Simulation summary

zinc-blende Si<sub>0.5</sub>Ge<sub>0.5</sub>, W<sub>i</sub>, an ordered alloy, charge +1, spin 1/2, about C3v symmetry, nucleus: Si with 4 Ge at 2.39 to 2.40 Å, 4.62 Å from the atom with the most spin, mean of 3 alike by HSE06 hybrid DFT (remark: sensitive to the k-mesh; the isotropic part lacks core polarization) => ²⁹Si A-tensor principal component of least magnitude -5.52 MHz, ²⁹Si principal hyperfine coupling constant (intermediate in magnitude) -5.53 MHz, ²⁹Si HF tensor principal value A<sub>ii</sub> (largest in magnitude) -6.57 MHz
4H-SiC (P6<sub>3</sub>mc), complex of vanadium at the silicon position and a carbon vacancy, 4H polytype, charge +2, spin 1/2, on the hexagonal site of C and the quasi-cubic site of Si, about Cs symmetry, nucleus: Si with 4 C at 1.87 to 1.89 Å, 3.11 Å from the atom with the most spin, mean of 2 alike by HSE06 hybrid DFT (remark: the isotropic part lacks core polarization) => ²⁹Si A-tensor principal component of least magnitude -17.3 MHz, ²⁹Si principal hyperfine coupling constant (intermediate in magnitude) -18.0 MHz, ²⁹Si HF tensor principal value A<sub>ii</sub> (largest in magnitude) -21.8 MHz
β-Si<sub>3</sub>N<sub>4</sub>, Rh<sub>Si</sub>, charge 0, spin 1/2, about Cs symmetry, nucleus: Si with 4 N at 1.69 to 1.74 Å, 3.13 Å from the atom with the most spin, mean of 2 alike by HSE06 hybrid DFT (remark: the isotropic part lacks core polarization) => ²⁹Si A-tensor principal component of least magnitude -18.7 MHz, ²⁹Si principal hyperfine coupling constant (intermediate in magnitude) -19.1 MHz, ²⁹Si HF tensor principal value A<sub>ii</sub> (largest in magnitude) -24.1 MHz
Si, Bi<sub>Si</sub>-N<sub>i</sub> complex, charge +1, spin 1/2, about Cs symmetry, nucleus: Si with 4 Si at 2.34 to 2.36 Å, 5.73 Å from the atom with the most spin, mean of 2 alike by HSE06 hybrid DFT (remark: sensitive to the k-mesh; the isotropic part lacks core polarization) => ²⁹Si A-tensor principal component of least magnitude -7.80 MHz, ²⁹Si principal hyperfine coupling constant (intermediate in magnitude) -8.10 MHz, ²⁹Si HF tensor principal value A<sub>ii</sub> (largest in magnitude) -11.2 MHz
zircon-type ZrSiO<sub>4</sub>, Al<sub>Si</sub>, charge 0, spin 1/2, about Cs symmetry, nucleus: Si with 4 O at 1.62 to 1.63 Å, 3.3 Å from the atom with the most spin by HSE06 hybrid DFT (remark: a lower, rearranged state exists; the isotropic part lacks core polarization) => ²⁹Si A-tensor principal component of least magnitude 0.84 MHz, ²⁹Si principal hyperfine coupling constant (intermediate in magnitude) 1.72 MHz, ²⁹Si HF tensor principal value A<sub>ii</sub> (largest in magnitude) 1.92 MHz
α-quartz SiO<sub>2</sub> (P3<sub>2</sub>21), B<sub>Si</sub>-Hf<sub>Si</sub> complex, charge 0, spin 1/2, about C1 symmetry, nucleus: Si with 4 O at 1.61 to 1.63 Å, 3.89 Å from the atom with the most spin by HSE06 hybrid DFT (remark: the isotropic part lacks core polarization) => ²⁹Si A-tensor principal component of least magnitude 1.09 MHz, ²⁹Si principal hyperfine coupling constant (intermediate in magnitude) 1.56 MHz, ²⁹Si HF tensor principal value A<sub>ii</sub> (largest in magnitude) 1.58 MHz
hafnon (HfSiO<sub>4</sub>), Al<sub>Si</sub>-Ti<sub>Hf</sub> complex, charge 0, spin 1/2, about Cs symmetry, nucleus: Si with 4 O at 1.63 Å, 3.19 Å from the atom with the most spin by HSE06 hybrid DFT (remark: the isotropic part lacks core polarization) => ²⁹Si A-tensor principal component of least magnitude 1.38 MHz, ²⁹Si principal hyperfine coupling constant (intermediate in magnitude) 2.29 MHz, ²⁹Si HF tensor principal value A<sub>ii</sub> (largest in magnitude) 2.59 MHz